DFT results

* SrAu<sub>8</sub>Al<sub>4</sub> (I4/mmm): DFT-r2SCAN volume-normalised absorption cross-section of a small spherical particle in water over 400–700 nm 20 μm²/μm³, volume-normalised absorption cross-section of a small spherical particle in water over 700–1350 nm 3.0 μm²/μm³
* Cr5Fe (Cmmm): DFT-r2SCAN volume-normalised absorption cross-section of a small spherical particle in water over 400–700 nm 7.3 μm²/μm³, volume-normalised absorption cross-section of a small spherical particle in water over 700–1350 nm 2.2 μm²/μm³
* HfRuGa (P-62m): DFT-r2SCAN volume-normalised absorption cross-section of a small spherical particle in water over 400–700 nm 10 μm²/μm³, volume-normalised absorption cross-section of a small spherical particle in water over 700–1350 nm 5.9 μm²/μm³
* Sc<sub>2</sub>Nb<sub>3</sub>Si<sub>3</sub> (Amm2): DFT-r2SCAN volume-normalised absorption cross-section of a small spherical particle in water over 400–700 nm 14 μm²/μm³, volume-normalised absorption cross-section of a small spherical particle in water over 700–1350 nm 4.3 μm²/μm³
* LiPd<sub>2</sub>AgH<sub>2</sub> (Cmmm): DFT-r2SCAN volume-normalised absorption cross-section of a small spherical particle in water over 400–700 nm 21 μm²/μm³, volume-normalised absorption cross-section of a small spherical particle in water over 700–1350 nm 14 μm²/μm³
* La<sub>2</sub>AsS (P4/mmm): r2SCAN+rVV10 volume-normalised absorption cross-section of a small spherical particle in water over 400–700 nm 11 μm²/μm³, volume-normalised absorption cross-section of a small spherical particle in water over 700–1350 nm 21 μm²/μm³
* Lu<sub>5</sub>Si<sub>3</sub>B (P6<sub>3</sub>/mcm): DFT-r2SCAN volume-normalised absorption cross-section of a small spherical particle in water over 400–700 nm 17 μm²/μm³, volume-normalised absorption cross-section of a small spherical particle in water over 700–1350 nm 6.7 μm²/μm³
* rhombohedral LaTiP₂ (R3̄m): DFT-r2SCAN volume-normalised absorption cross-section of a small spherical particle in water over 400–700 nm 13 μm²/μm³, volume-normalised absorption cross-section of a small spherical particle in water over 700–1350 nm 7.7 μm²/μm³